First-principles data

Task: estimate the transition-state theory on rev-vdW-DF2//r2SCAN+rVV10 (no better than guessing on published processes) result for the initial uptake of Hf(NO3)4 with no inhibitor on amorphous Si3N4 with 4.3 NH2 and 4.3 NH per nm² versus amorphous SiO2 with 4.1 OH per nm² (precursor at 10 Pa) (remark: this method missed its lab check on sticking probabilities; first steps on ideal surfaces, not a film's selectivity; one patch of a glass that a learned potential made; the slab has a lower form; this approach missed its lab check on selectivity; uptake on Si3N4 may be too high).
Answer: log10(R_Si₃N₄/R_SiO₂) for uptake at 250 °C 2.3 and log10(R_Si₃N₄/R_SiO₂) for uptake at 350 °C 1.7